Calculated properties

aqueous ligand substitution [MoOCl(OH)₂(H₂O)₂] + H⁺ + Cl⁻ → [MoOCl₂(OH)(H₂O)₂] + H₂O by LC-ωPBE-D3(BJ)/SMD//B3LYP-D4 with no outer waters and a literature proton hydration energy (remark: not checked against measurements, and ωB97M-V/SMD's mean absolute error on binding constants is 8.1 log units) → log10(Keq) at T = 25 °C 7.9
PbTiO₃ perovskite, (001) film coherently strained by -3% in plane, P4mm, pseudocubic frame with a ≤ b, monodomain at 0 K and fixed strain by r2SCAN+rVV10 with PBEsol's Born charges and ε∞ (remark: this method missed its lab check; functionals give different forms of the perovskite cell; the cell is polar, so this may be a frozen ferroelectric's response) → mean static dielectric constant ε0 62.7, total (electronic + ionic) out-of-plane dielectric constant 22.7, static relative permittivity along the a axis 82.7, b-axis static dielectric constant 82.7, c-axis static dielectric constant 22.7
interstitial O in amorphous In-Ga-O with an In/Ga atomic ratio of 1/2, where the defect of charge 0 is a peroxide species, first O coordinated to Ga at 1.95 Å and In at 2.25 Å, second to Ga at 1.97 Å and In at 2.30 Å, EF at the bottom of the conduction band, with respect to 1/2 O₂ by HSE06 (relaxed in HSE06) (remark: a learned potential made the glass; not checked against measurements, and a related check on crystals missed; one site in one model; includes a lasting rearrangement of the glass) → formation energy in charge state -2 -1.51 eV
PtCu₃ [Pm3̄m] by RPBE (remark: not checked against measurements) → SF, summed over both spins 33.3 Å⁻², average carrier speed at the Fermi level 7.69 ×10⁵ m/s, density of states at the Fermi level 0.439 states/(eV atom)
substitutional tungsten (W_In) with additional hydrogen near the a-HfO₂/a-In₃GaZn₂O₈ heterointerface, 3.0 Å into the a-In₃GaZn₂O₈ from interface 1 by HISS (remark: one site in one model; the passivant doesn't stay bonded at the defect; not checked against measurements) → passivation reaction energy referenced to H₂ molecules, with the Fermi level at mid-gap of amorphous In₃GaZn₂O₈ (negative = exothermic) -1.55 eV
the gas-phase reaction Hf(CH3)2Cp2 + cyclo[OSiH2OSiH2OSiH2] → Hf(OSiH2OSiH2OSiH2(cyclo[CHCHCHCHCH]))(CH3)2Cp, second reactant: a molecular model of a siloxane ring of three Si; surface modeled: silica by ωB97M-V//ωB97X-D3(BJ) (remark: not checked against measurements) → molar reaction enthalpy ΔrH at T = 298 K 48.2 kJ/mol, Gibbs free energy of reaction at 100 °C and 1 bar 97.0 kJ/mol, Gibbs free energy of reaction at 200 °C and 1 bar 112.0 kJ/mol, Gibbs free energy of reaction at 300 °C and 1 bar 127.0 kJ/mol, Gibbs free energy of reaction at 400 °C and 1 bar 142.2 kJ/mol
dissociation of adsorbed H₂O to adsorbed OH and H on Ru(101̄5) with 1.8 preadsorbed acetylacetonate ligands per nm², 1.69 nm² cell, acac: acetylacetonate by optB88-vdW//rev-vdW-DF2 (remark: the same calculation in rev-vdW-DF2 missed its lab check on clean surfaces' barriers; the barrier may be far too high, as the path may not begin at the reactant's lowest pose; the clean surface's cell may differ in width) → ΔETS relative to the clean surface (gas-phase reference for both) 0.19 eV
bixbyite In₂O₃, boron interstitial defect (Bᵢ), 1×10²⁰ cm⁻³ of defects in the +3 charge state, neglecting phonon-carrier scattering by HSE06 (partly with r2SCAN force constants) + T-matrix and Boltzmann transport (remark: the same calculation in r2SCAN missed its lab check on dopants that give free carriers; the defect's scattering is probably a little low) → lattice thermal conductivity reduction at 300 K 26 %, 300 K thermal resistivity rise due to defects 27 m K/kW
gas-phase reaction Sn(iBu)Cl3 → SnCl3 + iBu by a collision-limit estimate on r2SCAN-D4//PBE0-D3(BJ) (remark: not checked against measurements) → upper limit of log10 k∞ (k∞ in s⁻¹) at 200 °C -7.6, upper limit of log10 k∞ (k∞ in s⁻¹) at 300 °C -2.7, upper limit of log10 k∞ (k∞ in s⁻¹) at 400 °C 0.7
(111) face of bare copper, ordered monolayer of the phosphonic acid C2H7O3P (R-PO(OH)2 → RPO3H* + ½ H2, R = ethyl), 2-molecule cell, 5.21 molecules/nm² by optB88-vdW on rev-vdW-DF2 geometries (remark: not checked against measurements; noisy by about 0.05 eV) → substrate work function before coating 5.08 eV
amorphous SiO₂ surface bearing 4.1 OH groups per nm², reaction O-H* + Ru(EtCp)2 → O-Ru(EtCp)* + EtCpH (Ru(EtCp)2 = bis(ethylcyclopentadienyl)ruthenium) at a full inhibitor layer of butanoic acid (bound by nPrCOOH + OH* → C4H7O2* + H2O; 3.4 per nm²), less one molecule per cell,, at a gas pressure of 10 Pa, in a 1.45 nm² simulation cell by transition-state theory on optB88-vdW//r2SCAN+rVV10 (remark: not checked against measurements; one patch of a glass that a learned potential made; the separated products may be too high; the slab has a lower form; with estimated vibrations) → Arrhenius activation energy for desorption of the gaseous product at 250 °C 1.26 eV, log10 of the rate coefficient for desorption of the gaseous product in s⁻¹ at 250 °C 5.6
gas-phase dissociative electron attachment e⁻ + CrMe2 → CrMe + CH3⁻ by B2GP-PLYP-D3(BJ)//ωB97X-D3(BJ) (remark: not checked against measurements) → 0 K thermochemical limit for the reaction 1.98 eV
monoclinic HfO2 [P21/c], Al on Hf's site next to Si on Hf's site, charge -1, atom: O with 1 Si at 1.66 Å, 1 Al at 1.99 Å and 1 Hf at 2.15 Å, 1.7 Å from the defect by r2SCAN ΔSCF (remark: such values missed their lab check) → O 1s binding energy shift with respect to the corresponding site in the pristine bulk 0.69 eV, O 1s XPS chemical shift vs. the mean of all oxygen sites in the defect-free crystal 0.44 eV, initial-state contribution to the O 1s core-level shift relative to the same site in the perfect crystal 0.16 eV, screening contribution to the O 1s binding-energy shift with respect to the corresponding site in the pristine crystal 0.53 eV
zinc blende AlN with Ca on 25% of the cation sites and V on 12.5% of the cation sites, stress-free, one quasi-random Al30Ca12V6N48 cell by r²SCAN (remark: not checked against measurements) → a lattice parameter 4.588 Å
amorphous 2:1:3 indium-gallium-zinc oxide, O atom (bonded to 2 In and 1 Ga; 3.93 Å from the defect) at interstitial H (charge -1; as a hydroxyl; nearest metals In at 2.5 Å, Zn at 2.7 Å, In at 2.8 Å, In at 2.8 Å and In at 3.1 Å) by HSE06 on r2SCAN geometries (remark: such values missed their lab check; a learned potential made the glass; it may ionize in a larger cell; metals trap two of the electrons, and in HSE06 such forms are almost never as stable as charge +1; includes a lasting rearrangement of the glass) → ¹⁷O NMR quadrupolar coupling parameter C_Q 5.72 MHz
gas-phase reaction Al(CH3O)(CH3)2 → Al(CH3O)(CH3) + CH3 by r2SCAN-D4//PBE0-D3(BJ) (remark: not checked against measurements) → enthalpy change for the reaction at 298 K 319.3 kJ/mol
the 180° domain wall on (100) in polar orthorhombic (Pca21) ZrO2, with the tetragonal pattern reversed and the polar layers in register by r2SCAN+rVV10 (remark: not checked against measurements) → wall energy 232.6 mJ/m², DW motion barrier, whole wall one step, O crossing the cation plane 23.7 mJ/m², field that removes the barrier for the whole wall to move at 0 K (with oxygen crossing the cation plane) 2.5 MV/cm, ΔP across the wall, with O crossing the cation plane 132.8 μC/cm², expansion normal to the domain wall -6 pm
RhSi [P2₁3], shear displacement by [100] across the (001) plane, slip between atomic layers separated by 1.43 Å by RPBE on r2SCAN geometries (remark: not checked against measurements) → γ_usf, relaxed parallel as well as perpendicular to the slip plane 1293 mJ/m²
bare tungsten(110), Mo(CO)6 adsorbed on a full inhibitor layer of acetylacetone (enol) (bound by Hacac → C5H7O2* + ½ H2; 2.7 per nm²), less one molecule per cell,, lateral cell area: 1.48 nm² by transition-state theory on r2SCAN+rVV10 (remark: not checked against measurements; the adsorbed molecule has taken so much charge that it has all but reacted; with estimated vibrations) → Arrhenius activation energy for molecular desorption (250 °C) 5.49 eV, log10 of the prefactor of molecular desorption in s⁻¹ at 250 °C 19.5, base-10 logarithm of the rate constant for desorption of the intact molecule in s⁻¹ at 150 °C -45.9, base-10 logarithm of the rate constant for desorption of the intact molecule in s⁻¹ at 250 °C -33.4, base-10 logarithm of the rate constant for desorption of the intact molecule in s⁻¹ at 350 °C -24.9
gas-phase reaction V(NEtMe)4 + HF → VF(NEtMe)3 + HNEtMe by r2SCAN-D4//PBE0-D3(BJ) (remark: not checked against measurements; the reactants first form a complex; the barrier from the reactants' complex may be much higher) → ΔH^‡ at 298 K for one step, referenced to isolated reactants -45.8 kJ/mol
H interstitial in a TaN(001)/amorphous HfO₂/TaN(001) stack, 2.1 Å from the outermost atomic plane of the electrode at interface 1, 8.0×10¹³ cm⁻² by r²SCAN (remark: one site in one model) → electron transfer to the electrode from the defect (QTAIM/Bader), number of electrons -0.16, length of the shortest bond formed by the H atom, with Ta 2 Å, Q_Bader(H) -0.59 e
4H-SiC [P6₃mc], technetium substitutional on silicon (Tc_Si), at the h site of Si, total magnetic moment 1 μ_B for q = 0 and 0 μ_B for q = -1 by r²SCAN (remark: such values missed their lab check) → Franck–Condon relaxation energy in charge state 0 after a vertical transition from charge state -1 0.22 eV, Huang-Rhys parameter for charge state 0, from the relaxed geometry of charge state -1 3.2, energy of the effective phonon mode at charge 0, 1D configuration coordinate for the 0/-1 transition 52 meV, Franck–Condon relaxation energy in charge state -1 after a vertical transition from charge state 0 0.21 eV, Huang-Rhys parameter for charge state -1, from the relaxed geometry of charge state 0 3.1, energy of the effective phonon mode at charge -1, 1D configuration coordinate for the 0/-1 transition 51 meV
amorphous 1:1:4 indium-gallium-zinc oxide, Zn atom (bonded to 4 O at 1.93 to 2.00 Å), melt-quench model no. 3, without defects by LAK on r2SCAN geometries (remark: such values missed their lab check; a learned potential made the glass) → nuclear quadrupole coupling constant C_Q of ⁶⁷Zn 9.5 MHz
gaseous Ga2(NEt2)2(tBu)2Cl2 in the saturated vapor over solid Ga2(NEt2)2(tBu)2Cl2, molecular solid crystallizing in P1̄, primitive cell containing 1 formula unit by rev-vdW-DF2 (remark: this method missed its lab check on differences between like compounds; melting and decomposition are ignored; this method overstates metal-organics' vapor pressures, on average over tenfold; a very soft mode may overstate the entropy and pressure; this functional's sublimation energies depend on the pseudopotentials) → amount fraction at the temperature at which the equilibrium vapour pressure is 1 Torr 0.98
Ge-I, tantalum interstitial defect (Taᵢ), in the most stable geometry along its diffusion pathway by HSE (remark: the same calculation in r2SCAN missed its lab check) → relaxation volume at charge +2, Fermi level at the top of the valence band 17.3 Å³, charge-state +2 relaxation volume, Fermi level pinned to the conduction band edge 33.6 Å³
bare (100) face of TiN, full inhibitor layer of pyridine (bound by pyridine → C5H4N* + ½ H2), 1.78 nm² surface unit cell, packing density 4.5 molecules/nm² by r2SCAN+rVV10 (remark: this method missed its lab check on layers' densities and losses; its electronic state is in doubt) → layer-averaged reaction energy per molecule -0.82 eV, re-adsorption reaction energy of the least strongly bound molecule -0.57 eV
amorphous Si₄₀O₇₀ cell representing SiOₓ at x = 1.75, reaction Si-O + HF → Si-F + H-O of one molecule with one Si-O bond, at the TS for cleavage of one typical Si–O bond (length 1.62 Å, Si–O–Si angle 125°, Si center bound to 4 O, departing O to 2 Si) by r2SCAN+rVV10 (remark: the glass is a bond-switching model; the attacked bond doesn't fully break) → imaginary-mode wavenumber with the rest of the host held rigid 491 cm^-1, Si(attacked)–O(leaving) distance 1.77 Å, Si–F_mol distance at the attacked Si 1.96 Å, distance between the F of the molecule and the transferred H 1.21 Å, distance of the transferred hydrogen atom from the leaving oxygen atom 1.16 Å
amorphous oxide of In and Zn in the atomic ratio 1:3, O atom (bonded to 2 In and 2 Zn; 3.95 Å from the defect) at an O vacancy (charge +2; the missing O was bonded to 1 In and 3 Zn; nearest metals Zn at 2.0 Å, Zn at 2.3 Å, In at 2.6 Å, Zn at 2.7 Å and Zn at 3.3 Å) by r²SCAN (remark: such values missed their lab check; a learned potential made the glass; the sign means little, as η is near 1) → ¹⁷O NMR quadrupolar coupling parameter C_Q -2.43 MHz, electric-field-gradient (EFG) asymmetry η 0.90
near-interfacial V_O defect containing 2 added F atoms, a-Al₂O₃ on a-InGaZnO₄, 2.4 Å into the a-InGaZnO₄ from interface 1 by r²SCAN (remark: one site in one model; a nearby site is lower; a lower state of another sort isn't counted; a lower structure may be missing; not checked against measurements) → Eb relative to 2 free F atoms (positive if bound), EF at the VBM of a-InGaZnO₄ 6.86 eV, E_bind(2 F) referenced to free atoms, positive for binding, at EF = midgap of a-InGaZnO₄ 8.37 eV, binding energy against dissociation into 2 free F atoms (positive = bound), at EF = EC of amorphous InGaZnO₄ 9.88 eV
bare molybdenum(110), reaction Et2S → C2H5S* + C2H5* (Et2S = diethyl sulfide), lateral cell area: 1.12 nm² by rev-vdW-DF2//r2SCAN+rVV10 (remark: not checked against measurements) → adsorbed-product state energy with respect to the isolated reactants -3.29 eV
polar orthorhombic (Pca21) HfO₂ with Ti on 6.25% of the cation sites, (111) film, in-plane biaxial strain +2%, a single quasi-random Hf₃₀Ti₂O₆₄ configuration by LDA (remark: not checked against measurements) → εr^S (static, mean) 25.8, low-frequency dielectric constant along the growth direction at constant strain 23.6, mean optical dielectric constant 5.29, κ along the long axis a (static, fixed strain) 22.0, low-frequency dielectric constant along [010], clamped cell 28.7, low-frequency dielectric constant along [001], the polar axis, at constant strain 26.9
amorphous 3:1:2 indium-gallium-zinc oxide, H atom (of a hydroxyl; nearest O at 0.970 and 2.21 Å; its O has In at 2.15 Å (which has 6 O), In at 2.17 Å (6 O), Zn at 2.25 Å (5 O)) at interstitial H (charge -1; as a hydroxyl; nearest metals In at 2.6 Å, In at 2.6 Å, Ga at 2.7 Å, Zn at 2.8 Å and In at 3.1 Å) by LAK on r2SCAN geometries (remark: such values missed their lab check, which had only other elements; a learned potential made the glass; it may ionize in a larger cell; metals trap two of the electrons, and in HSE06 such forms are almost never as stable as charge +1) → ²H C_Q 0.283 MHz, electric-field-gradient (EFG) asymmetry η 0.05